Computed values

monoclinic Tl2MgUTe4 in P2/m | r²SCAN+rVV10 | formation energy per atom -0.76 eV per atom
tetragonal Cr2MnNi9 in P4/mmm | DFT (r2SCAN) | formation energy per atom -0.04 eV per atom
tetragonal Cs4Ca3H10 in I4/mmm | DFT (r2SCAN) | formation energy per atom -0.48 eV per atom
tetragonal Sc4Mg3Zr in P4/mmm | DFT (r2SCAN) | formation energy per atom -0.02 eV per atom
orthorhombic YNi6Sn6 in Immm | DFT (r2SCAN) | formation energy per atom -0.26 eV per atom
tetragonal Hf3Pd12Cu in P4/mmm | DFT (r2SCAN) | formation energy per atom -0.69 eV per atom
hexagonal RhNb3S6 in P6322 | DFT (r2SCAN) | formation energy per atom -1.19 eV per atom
tetragonal MoNi12Zn3 in P4/mmm | DFT (r2SCAN) | formation energy per atom -0.10 eV per atom
hexagonal Mg14CoBi in P-6m2 | DFT (r2SCAN) | formation energy per atom 0.05 eV per atom
hexagonal Ni12Pt2Si7 in P-6 | DFT (r2SCAN) | formation energy per atom -0.51 eV per atom
orthorhombic CsHgTe in Immm | r²SCAN+rVV10 | formation energy per atom -0.78 eV per atom
K3Sm3HfS8 in R-3m | r²SCAN+rVV10 | formation energy per atom -2.09 eV per atom
triclinic NpMoO4(OH)2 in P-1 | DFT (r2SCAN) | formation energy per atom -2.14 eV per atom
orthorhombic Ba2YGeS5 in Cmc21 | r²SCAN+rVV10 | formation energy per atom -1.92 eV per atom
monoclinic Ni3Co3Te2O16 in Cm | r²SCAN+U | formation energy per atom -0.97 eV per atom
CaLa3P4 in Pm-3m | r²SCAN+rVV10 | formation energy per atom -1.58 eV per atom
Na2SiO2(OH)2·5H2O in P21 | r²SCAN+rVV10 | formation energy per atom -1.46 eV per atom [observed: Na2SiO3(H2O)6 (phase not stated): formation enthalpy = -3316 kJ/mol (298 K)]
tetragonal ZrPt5P in P4/mmm | DFT (r2SCAN) | formation energy per atom -0.85 eV per atom
tetragonal NbPd5Al in P4/mmm | DFT (r2SCAN) | formation energy per atom -0.55 eV per atom
monoclinic Ag2SnAsTe4 in P2/m | r²SCAN+rVV10 | formation energy per atom -0.10 eV per atom
orthorhombic La4GeS2 in Cmcm | r²SCAN+rVV10 | formation energy per atom -1.69 eV per atom
triclinic NiTa2Te2O10 in P-1 | r²SCAN+U | formation energy per atom -2.13 eV per atom
orthorhombic RbCuZrTeS2 in Cmcm | r²SCAN+rVV10 | formation energy per atom -1.28 eV per atom
orthorhombic NbRuTe4 in Pmn21 | r²SCAN+rVV10 | formation energy per atom -0.44 eV per atom